Computed values

1. O diffusion along the coincidence interface of Ru(0001) with Ta-terminated WC-type TaN(0001), matched at 16:13 surface cells, rotated by 13.9°, TaN strained by 2.2% and 2.2%: RPBE (remark: the same calculation in r2SCAN missed its lab check; an idealized interface) oxygen interstitial migration energy in the [2-1-10] direction 1.95 eV, oxygen interstitial migration energy in the [01-10] direction 1.95 eV
2. diffusion of O along the (11-21)[1-100] symmetric tilt GB in hcp Ti: DFT (r2SCAN) (remark: this method missed its lab check) oxygen interstitial migration energy in the [1-100] direction 1.76 eV, oxygen interstitial migration energy in the [11-2-6] direction 1.76 eV
3. O diffusion along the Σ11 (113)[1-10] symmetric tilt grain boundary in fcc Ag: DFT (r2SCAN) (remark: this method missed its lab check) oxygen interstitial migration energy in the [1-10] direction 0.71 eV, oxygen interstitial migration energy in the [33-2] direction 0.78 eV
4. O diffusion along the bcc W Σ5[001](310) STGB: DFT (r2SCAN) (remark: this method missed its lab check) oxygen interstitial migration energy in the [001] direction 0.91 eV, oxygen interstitial migration energy in the [1-30] direction 1.48 eV